Task: estimate the DFT (PBE) result for ZnGeHf2P4 (I-4).
Answer: ΔEf -0.3 eV/atom

Task: estimate the DFT (LDA) result for GeSnBr4 (P4/nmm) (remark: doubtful: it includes the strain energy of another functional's geometry).
Answer: ΔEf -0.7 eV/atom

Q: What does r2SCAN+D3(BJ)-ATM give for In5AlN6 (P31m)?
A: The ΔEf is -0.4 eV/atom.

Task: estimate the rev-vdW-DF2 result for Cd2Ga2O5 (P-3m1).
Answer: ΔEf -1.5 eV/atom

Q: What does DFT (r2SCAN) give for pyrochlore Lu2Zr2O7 (remark: doubtful)?
A: The ΔEf is -3.7 eV/atom.

Task: estimate the PET-OMAD-S (machine-learned potential) result for MgAgZnSn (F-43m).
Answer: ΔEf 0.0 eV/atom

Task: estimate the DFT (LDA) result for GaAlN2 (Pmn2_1).
Answer: ΔEf -1.4 eV/atom

Task: estimate the DFT (PBE) result for MnNiAl2 (P4/mmm).
Answer: ΔEf -0.5 eV/atom

Q: What does MACE-MPA-0 (machine-learned potential) give for NiMo3 (P2/m)?
A: The ΔEf is 0.1 eV/atom.

Q: What does DFT (PBEsol) give for WMo (Cmmm)?
A: The ΔEf is 0.0 eV/atom.

Task: estimate the PBE+U result for VFeP2O8 (P2_1/m).
Answer: ΔEf -2.5 eV/atom

Q: What does DFT (LDA) give for NaSrSn2O6 (Cmmm)?
A: The ΔEf is -2.1 eV/atom.

Q: What does PBE+U give for Rb4CoGe2O7 (P-1)?
A: The ΔEf is -1.9 eV/atom.

Task: estimate the PET-OMat-S (machine-learned potential) result for In2Al2AsSb3 (Pmm2).
Answer: ΔEf -0.2 eV/atom

Q: What does PET-OMAD-S (machine-learned potential) give for Mo6C5 (C2/m)?
A: The ΔEf is -0.1 eV/atom.

Q: What does DFT (LDA) give for Li2TaPO6 (R-3) (remark: doubtful: it includes the strain energy of another functional's geometry)?
A: The ΔEf is -2.7 eV/atom.

Q: What does SevenNet-l3i5 (machine-learned potential) give for Pd2ScHg (Fm-3m)?
A: The ΔEf is -0.6 eV/atom.

Task: estimate the DFT (LDA) result for PbSi3C2Ge2 (P3m1) (remark: doubtful: it includes the strain energy of another functional's geometry).
Answer: ΔEf 0.2 eV/atom

Task: estimate the LAK result for NiCo2Al2 (P3m1) (remark: doubtful: it includes the strain energy of another functional's geometry).
Answer: ΔEf -0.1 eV/atom

Q: What does DFT (PBE) give for Sb3S4 (P6_3/m)?
A: The ΔEf is 0.0 eV/atom.

Q: What does DFT (LDA) give for FeAl2B6 (R-3m) (remark: doubtful: it includes the strain energy of another functional's geometry)?
A: The ΔEf is -0.1 eV/atom.

Task: estimate the DFT (PBE) result for Sn3SiS8 (Immm).
Answer: ΔEf -0.2 eV/atom

Task: estimate the DFT (PBEsol) result for CdMn2O3 (C2/m) (spins ferromagnetic).
Answer: ΔEf -1.2 eV/atom

Task: estimate the PET-OMAD-S (machine-learned potential) result for Na3BrI2 (P4/mmm).
Answer: ΔEf -1.3 eV/atom

Task: estimate the PET-MAD-S 1.6 (machine-learned potential) result for In3Al3P3Sb2As (Amm2).
Answer: ΔEf -0.4 eV/atom

Task: estimate the PBE+D3(BJ) result for HfZrSnS6 (P3m1).
Answer: ΔEf -1.3 eV/atom

Q: What does DFT (LDA) give for La2ScTa (Pmm2)?
A: The ΔEf is 0.4 eV/atom.

Task: estimate the MACE-MPA-0 (machine-learned potential) result for La2AlGaS6 (P4/mmm).
Answer: ΔEf -1.2 eV/atom

Q: What does WC give for LiSbS2 (C2/c)?
A: The ΔEf is -0.7 eV/atom.

Q: What does DFT (PBEsol) give for LiFeF3 (P2_13)?
A: The ΔEf is -2.3 eV/atom.

Q: What does MACE-MPA-0 (machine-learned potential) give for InBiC3N6 (R3c)?
A: The ΔEf is 0.0 eV/atom.

Q: What does AM05 give for Ga2InNSb2 (P3m1) (remark: doubtful: it includes the strain energy of another functional's geometry)?
A: The ΔEf is 0.2 eV/atom.